Zn₃MgSeTe₃ (R3m, #160)
functional: r²SCAN
formation energy per atom: -0.78 eV atom⁻¹

YNbSn (P4/nmm)
functional: PET-MAD-S 1.6 (machine-learned potential)
formation energy per atom: -0.56 eV atom⁻¹

In₂Cu₂AuPdZr₂ (P-4m2, #115)
functional: HSE
formation energy per atom: -0.53 eV atom⁻¹

InAl3AsSb3 (Pm)
functional: HSE
formation energy per atom: -0.31 eV atom⁻¹

Pt₅Rh (C2/m, #12)
functional: PET-MAD-S 1.6 (machine-learned potential)
formation energy per atom: -0.02 eV atom⁻¹

NiV (Pm-3m)
functional: HSE
formation energy per atom: -0.21 eV atom⁻¹

GaKGe (P6₃/mmc, #194)
functional: HSE
formation energy per atom: -0.22 eV atom⁻¹

InAgSc₂ (Fm-3m, #225)
functional: BEEF-vdW
formation energy per atom: -0.33 eV atom⁻¹

AuKF₆ (R-3, #148)
functional: DFT-LDA
remark: doubtful: it includes the strain energy of another functional's geometry
formation energy per atom: -1.68 eV atom⁻¹

InSnNi (Imma, #74)
functional: GGA-PBEsol
formation energy per atom: -0.07 eV atom⁻¹

Ca2Fe3CoSi4 (C222)
functional: GGA-PBEsol
formation energy per atom: -0.56 eV atom⁻¹

AgCuFr₂S₃O (Cm, #8)
functional: HSE
formation energy per atom: -0.52 eV atom⁻¹

RuOF (P3m1)
functional: r2SCAN+rVV10
formation energy per atom: -1.19 eV atom⁻¹

Mg2HgGe (Fm-3m)
functional: DFT-LDA
formation energy per atom: -0.23 eV atom⁻¹

NiTa₂Si₂ (Immm, #71)
functional: HSE
formation energy per atom: -0.76 eV atom⁻¹

ZnSnO3 (R32)
functional: r2SCAN+rVV10
formation energy per atom: -1.79 eV atom⁻¹

rucklidgeite (Bi₂PbTe₄)
functional: DFT-LDA
formation energy per atom: -0.25 eV atom⁻¹
lab value: formation enthalpy = -150 kJ/mol

Cd₂KCsAs₂ (P-3m1, #164)
functional: r²SCAN
formation energy per atom: -0.53 eV atom⁻¹

GaBaSi (P-6m2, #187)
functional: SG4
formation energy per atom: -0.51 eV atom⁻¹

K2NiF4-type ZnK₂F₄
functional: r²SCAN
formation energy per atom: -2.89 eV atom⁻¹

InBiSe₃ (R3m, #160)
functional: r2SCAN+D3(BJ)
formation energy per atom: -0.56 eV atom⁻¹

Ga₃InN₄ (P-43m, #215)
functional: DFT-LDA
remark: doubtful: it includes the strain energy of another functional's geometry
formation energy per atom: -0.54 eV atom⁻¹

RbMgP (P4/nmm)
functional: PBEsol+D3
formation energy per atom: -0.68 eV atom⁻¹

CuZr₄Hf (P4/mmm, #123)
functional: GGA-PBEsol
formation energy per atom: -0.04 eV atom⁻¹